According to r2SCAN meta-GGA, In$_6$Pd$_5$ [Immm, #71] (remark: metallic, and in good metals electrons carry most of the heat) has a K/G of 3.11, a speed of longitudinal sound waves of 4.08 km s⁻¹, a sound velocity v$_T$ (shear mode) of 1.94 km s⁻¹, an average speed of sound of 2.18 km s⁻¹, a Debye temperature θ$_D$ of 245 K and a minimum lattice contribution to the thermal conductivity of 0.63 W m-1 K-1.